Calculated properties

As_Si point defect in layer 1 of Si$_{0.5}$Ge$_{0.5}$/a-Ti$_{0.33}$(Si,Ge)0.67 interface sample 4 (site 3, coordination environment: 2 Ti, 2 Ge, 2 Si) by r2SCAN (VASP, relaxed) => ΔE$_{seg}$ (bulk reference) -0.48 eV, electron Schottky barrier shift Δφ$_{Bn}$ -0.0759 eV, excess volume introduced by the dopant 2.73 Å^3
N hopping along O-Si⁴⁺-S(for O) at a Si(111)/SiO2 interface, model A (around 2: Si-O-Si 117° and 120°) by DFT-HSE06 => E$_{final}$ − E$_{initial}$ for the jump -1.42 eV, activation energy for migration 2.40 eV
Si migration along O-Si⁴⁺-O at the Si(001)/SiO$_2$ interface under -5.0% strain (model A, around site 4, Si-O-Si angles 126° and 162°) by PET-MAD (a learned potential) => formation energy referenced to the atom in crystalline Si 3.38 eV, E$_{final}$ − E$_{initial}$ for the jump 1.43 eV
oxygen on a monolayer of Ru on Rh(111) at -2% strain by PET-MAD (a learned potential) => O chemisorption energy at 1/4 ML -3.62 eV, energy of adsorption of additional oxygen from 1/4 up to 1/2 monolayer coverage -3.37 eV, O adsorption energy (θ = 1/2 → 1 ML) -2.31 eV, ν(O–surface) at 1/4 ML coverage 538 cm⁻¹
a Σ13(320) grain boundary in Mo with B in hole 1 and B in hole 2 by PET-MAD (a learned potential) => grain boundary segregation energy per defect -2.50 eV, grain boundary energy -0.549 J/m^2, grain-boundary free volume 0.332 angstrom
O* on strained Fe(110) (ε = +4%) by r2SCAN (VASP) => O chemisorption energy at 1/4 ML -3.64 eV, energy of adsorption of additional oxygen from 1/4 up to 1/2 monolayer coverage -2.65 eV, O adsorption energy (θ = 1/2 → 1 ML) -1.54 eV, work function shift at 1/4 ML coverage 0.50 eV, ν(O–surface) at 1/4 ML coverage 473 cm⁻¹
oxygen on a monolayer of Al on Cu on Nb(110) at +1.7% strain by PET-MAD (a learned potential) => O chemisorption energy at 1/4 ML -5.19 eV, energy of adsorption of additional oxygen from 1/4 up to 1/2 monolayer coverage -5.44 eV, O adsorption energy (θ = 1/2 → 1 ML) -5.85 eV, ν(O–surface) at 1/4 ML coverage 306 cm⁻¹
sulfur dopant occupying the silicon position next to 3 Ge and 1 Si (site 1) within amorphous Ti$_{0.50}$(Si,Ge)0.50 in contact with Si$_{0.5}$Ge$_{0.5}$ (wide sample 6) by a tunnelling model on HSE06 + SOC => base-10 logarithm of the contact resistivity in Ω·cm² -8.84